Task: estimate the r²SCAN result for Gd2Si2O7 in P21/c.
Answer: K/G 2.30, speed of longitudinal sound waves 6.30 km/s, transverse acoustic velocity 3.30 km/s, average sound speed v_avg 3.69 km/s, Debye temperature 464 K and minimum lattice thermal conductivity 1.3 W/mK

Task: estimate the r²SCAN result for LaAgAu4 in F-43m (remark: metallic, and in good metals electrons carry most of the heat).
Answer: K/G 5.53, speed of longitudinal sound waves 3.20 km/s, transverse acoustic velocity 1.22 km/s, average sound speed v_avg 1.38 km/s, Debye temperature 151 K and minimum lattice thermal conductivity 0.42 W/mK

Q: What does r2SCAN+rVV10 give for C7H14N2O4 in P-1?
A: The K/G is 2.81, the speed of longitudinal sound waves is 4.18 km/s, the transverse acoustic velocity is 2.06 km/s, the average sound speed v_avg is 2.31 km/s, the Debye temperature is 340 K and the minimum lattice thermal conductivity is 1.1 W/mK.

Q: What does r²SCAN give for Mg2Zn2In3 in Cmmm (remark: metallic, and in good metals electrons carry most of the heat)?
A: The K/G is 3.77, the speed of longitudinal sound waves is 3.32 km/s, the transverse acoustic velocity is 1.47 km/s, the average sound speed v_avg is 1.66 km/s, the Debye temperature is 179 K and the minimum lattice thermal conductivity is 0.45 W/mK.

Q: What does r²SCAN give for AgCu2RuF8 in P-1?
A: The K/G is 3.05, the speed of longitudinal sound waves is 3.74 km/s, the transverse acoustic velocity is 1.79 km/s, the average sound speed v_avg is 2.01 km/s, the Debye temperature is 254 K and the minimum lattice thermal conductivity is 0.73 W/mK.

Task: estimate the r²SCAN result for LaZr2Zn in P4mm (remark: metallic, and in good metals electrons carry most of the heat).
Answer: K/G 2.21, speed of longitudinal sound waves 3.88 km/s, transverse acoustic velocity 2.06 km/s, average sound speed v_avg 2.30 km/s, Debye temperature 236 K and minimum lattice thermal conductivity 0.53 W/mK

Q: What does r²SCAN give for CaCu2 in P6/mmm (remark: metallic, and in good metals electrons carry most of the heat)?
A: The K/G is 2.31, the speed of longitudinal sound waves is 4.41 km/s, the transverse acoustic velocity is 2.31 km/s, the average sound speed v_avg is 2.58 km/s, the Debye temperature is 286 K and the minimum lattice thermal conductivity is 0.70 W/mK.

Task: estimate the r2SCAN+U+rVV10 result for CoPd2O6 in P-31m.
Answer: K/G 1.59, speed of longitudinal sound waves 4.86 km/s, transverse acoustic velocity 2.84 km/s, average sound speed v_avg 3.15 km/s, Debye temperature 425 K and minimum lattice thermal conductivity 1.2 W/mK

Task: estimate the r²SCAN result for CaSc4Rh5 in P4/mmm (remark: metallic, and in good metals electrons carry most of the heat).
Answer: K/G 2.25, speed of longitudinal sound waves 5.31 km/s, transverse acoustic velocity 2.80 km/s, average sound speed v_avg 3.14 km/s, Debye temperature 362 K and minimum lattice thermal conductivity 0.91 W/mK

Task: estimate the r²SCAN result for CaCrCuAs2 in I-4m2 (remark: metallic, and in good metals electrons carry most of the heat).
Answer: K/G 4.35, speed of longitudinal sound waves 3.94 km/s, transverse acoustic velocity 1.65 km/s, average sound speed v_avg 1.87 km/s, Debye temperature 208 K and minimum lattice thermal conductivity 0.56 W/mK

Task: estimate the r²SCAN result for LiBa2Si3 in Fddd.
Answer: K/G 1.32, speed of longitudinal sound waves 4.75 km/s, transverse acoustic velocity 2.92 km/s, average sound speed v_avg 3.22 km/s, Debye temperature 319 K and minimum lattice thermal conductivity 0.65 W/mK

Task: estimate the r²SCAN result for ScB3O6 in C2.
Answer: K/G 3.09, speed of longitudinal sound waves 6.74 km/s, transverse acoustic velocity 3.20 km/s, average sound speed v_avg 3.61 km/s, Debye temperature 476 K and minimum lattice thermal conductivity 1.4 W/mK